Computed values

## YLuInSc3Pd6 (Imm2, #44)
vdW-DF-cx results
remark: doubtful: it includes the strain energy of another functional's geometry
energy relative to the composition-weighted average of YLu2Sc3Pd6 and YIn2Sc3Pd6 in their Immm forms: 8.420 meV atom⁻¹